DFT results

## monoclinic ZrO2 (P21/c), interstitial Zr, net spin 1 μB at charge +1 and 0 μB at charge 0
DD-r²SCAN results
remark: such barriers missed their lab check, and real ones can be far lower
classical activation energy for electron capture at charge +1, from the CC diagram: 0.06 eV
Marcus barrier for electron capture in charge state +1: 0.04 eV

## MgO (Fm-3m), N on O's site next to a vacancy of Mg, charge 0, spin 1/2, about Cs symmetry, nucleus: Mg with 5 O at 1.96 to 2.14 Å and 1 N at 2.10 Å, 2.1 Å from the atom with the most spin
HSE results
remark: this charge is never the stable one; the isotropic part lacks core polarization
²⁵Mg Fermi contact term a_iso: 5.34 MHz
²⁵Mg axial hyperfine parameter b (A∥ = a + 2b): -1.29 MHz

## cyclo[CH(SiH3)CHCHCHCH] adsorbed on Si/Ti-terminated Ti5Si3(0001)
rev-vdW-DF2 results
remark: this method missed its lab check on binding energies; the program warned about an electronic state; some starts fell apart, so it may be short-lived
ΔG_ads (harmonic approximation, 200 °C, 10 Pa): -1.31 eV
ΔG_ads (harmonic approximation, 300 °C, 10 Pa): -1.02 eV
ΔG_ads (harmonic approximation, 400 °C, 10 Pa): -0.74 eV

## amorphous MgSiO3 network, one Ne atom, at one cell's bottleneck, in a ring of 2 Mg, 3 Si and 5 O atoms, centred 2.03 Å from the nearest atom of the undisturbed glass, closest contact Ne to O 2.31 Å
r²SCAN on r²SCAN+rVV10 geometries results
remark: not checked against measurements; a learned potential made the glass; bonds of the glass change
activation energy for permeation, from the gas phase to the top of the easiest path through the glass: 1.46 eV
bottleneck energy of the easiest diffusion path through the glass, relative to the most stable site: 1.37 eV

## P3̅m1 HfS2 with V at 6.2×10²⁰ cm⁻³ on 4.17% of Hf sites, bulk layered material, ordered neutral dopants, lattice constants fixed at pristine r2SCAN+rVV10 values, SOC neglected
LAK on r²SCAN+rVV10 geometries results
remark: not checked against measurements
computed mean energy of the lowest majority-spin V d gap level relative to the VBM: 0.14 eV
computed bottom of the lowest majority-spin V d level in the gap (above the valence band edge): 0.08 eV
computed maximum energy of the lowest majority-spin V d band in the gap relative to the valence band maximum: 0.20 eV
occupation of the lowest V d gap level in the majority-spin channel: 51 %
share on V of the lowest majority-spin V d level in the gap: 71 %

## formation of IrF5* and F* from IrF6* on the Al/Ir-terminated IrAl(110) slab with CH3CH(CH2)CH3 preadsorbed at a surface density of 2.9 nm⁻², in-plane cell area 1.02 nm²
optB88-vdW//rev-vdW-DF2 results
remark: the same calculation in rev-vdW-DF2 missed its lab check on clean surfaces' barriers; the clean surface's value is doubtful
transition-state energy relative to that on the clean surface, both referenced to the gas phase: -0.90 eV

## amorphous indium gallium zinc oxide with an atomic ratio of In:Ga:Zn = 3:1:1, O atom (bonded to 4 In at 2.15 to 2.27 Å), undefected host, quenched structure no. 6
HSE06 on r²SCAN geometries results
remark: such values missed their lab check; a learned potential made the glass
NQCC C_Q for ¹⁷O: -1.36 MHz

## m-HfO2, Mg–N complex (MgHf–NO), q = 0, S = 1/2, 3-fold coordinated O site with a mean Hf–O distance of 2.08 Å, approximate C1 symmetry
PBEsol on HSE06 geometries results
total hafnium spin population: 0.01 electrons
total magnesium spin population: 0.01 electrons
total nitrogen spin population: 0.63 electrons
total oxygen spin population: 0.34 electrons

## a-Ga-Zn-O (cation ratio Ga:Zn = 1:5), Zn atom (neighbours O at 1.93, 1.95, 1.97 and 2.07 Å; nearest metal Zn at 2.71 Å; 3.67 Å from the defect) at an O vacancy holding one H (charge 0; as H on metal; the missing O was bonded to 4 Zn; nearest metals Zn at 1.8 Å, Zn at 1.9 Å, Zn at 2.1 Å, Zn at 2.4 Å and Zn at 3.6 Å)
HSE06 on r²SCAN geometries results
remark: a learned potential made the glass; this form is never the stable one in HSE06
l = 0 component of the spin population in the atom's PAW augmentation sphere: 0.003 electrons
atomic p spin population (PAW sphere): 0.002 electrons
d spin density integrated over the atom's PAW sphere: 0.000 electrons

## Co(CH2CHCH2)(CO)3(a) → Co(CH2CHCH2)(CO)2(a) + CO(a) on the cobalt (0001) surface
rev-vdW-DF2 results
remark: this method missed its lab check; it probably has a faster way to split; the saddle is mainly another motion than the bond's breaking
E_a,app (from the gas-phase reactant): -2.49 eV

## the reaction Ni(iPr-dad)* → Ni* + iPr-dad* on Al-terminated Ni2Al3(10-11), iPr-dad: 1,4-diisopropyl-1,4-diazabutadiene
harmonic transition-state theory on rev-vdW-DF2 results
remark: this method missed its lab check on barriers; the barrier may be far too high, as the top wasn't joined to the reactant; no saddle, as the path falls straight to the products
log10 k_fwd (s⁻¹) at 200 °C: 7.6
log10 k_fwd (s⁻¹) at 300 °C: 8.6
log10 k_fwd (s⁻¹) at 400 °C: 9.2

## a-In-Ga-O (cation ratio In:Ga = 1:2), Ga atom (bonded to 4 O at 1.81 to 1.95 Å), undefected host, quenched structure no. 6
HSE06 on r²SCAN geometries results
remark: such values missed their lab check; a learned potential made the glass
nuclear quadrupole coupling constant C_Q of ⁷¹Ga: -23.7 MHz